First-principles data

Task: estimate the HSE06 result for Al at the Si position (AlSi) in FNa5O16Pr4Si4 (I-4, #82) (remark: 4f levels left out).
Answer: (-/0) charge transition level above the VBM 1.19 eV and (-/0) charge transition level below the CBM 5.05 eV

Q: What does r2SCAN+rVV10 give for the (010) surface plane of GePbS4Tl2 (P21/c, #14) (Tl-terminated, with S, 2 S (out of GeS2), Ge (out of GeS2), TlPb, S, S, TlPb, Tl, S, GeS2 and GeS2 beneath)?
A: The outward displacement of the outermost Tl atoms relative to the slab centre is -0.12 angstrom.

Q: What does HSE06 give for F at the Se position (FSe) in AsBaSe3 (P21/c, #14) (site 4e at 0.13 0.19 0.95)?
A: The (-/+) charge transition level above the VBM is 1.03 eV and the (-/+) charge transition level below the CBM is 1.39 eV.

Q: What does r2SCAN+rVV10 with HSE06 band edges give for P4Sr3 (Fdd2, #43)?
A: The p-type doping limit above the VBM is -0.29 eV and the n-type pinning energy below the conduction band minimum is -0.48 eV.